First-principles data

RPBE//r²SCAN+rVV10 predicts that the removal of one surface atom as Rh(g) on Rh(100) surface carrying 0.9 adsorbed bromine atoms per nm², with no termination before adsorption (in-plane supercell area: 1.15 nm2) (remark: not checked against measurements; an upper bound) has a removal energy at the easiest site found, with any ligands taken from the surface of 5.35 eV.

RPBE//r²SCAN+rVV10 gives the removal of one surface atom as Ru(g) on Ru(10-10) surface carrying 1.1 adsorbed iodine atoms per nm², with no termination before adsorption (in-plane supercell area: 0.92 nm2) (remark: not checked against measurements; an upper bound; its electronic state is in doubt; r2SCAN+rVV10's magnetism here may be an artefact) a removal energy at the easiest site found, with any ligands taken from the surface of 7.11 eV.

r²SCAN+rVV10 gives the removal of one surface atom as W(g) on W(110), with half a layer of O in threefold hollows (2×1), after adsorbing 3.5 F per nm² (1.13 nm² cell) (remark: not checked against measurements; an upper bound) a removal energy at the easiest site found, with any ligands taken from the surface of 9.68 eV.

rev-vdW-DF2//r²SCAN+rVV10 gives the removal of one surface atom as TaCl5(g) on cubic TaN(100) from a bare start, with 2.6 N per nm² substituted, each by 3 Cl (in-plane supercell area: 0.77 nm2) (remark: not checked against measurements; an upper bound; r2SCAN+rVV10's magnetism here may be an artefact; the starting surface has a lower form) a removal energy at the easiest site found, with any ligands taken from the surface of 6.14 eV.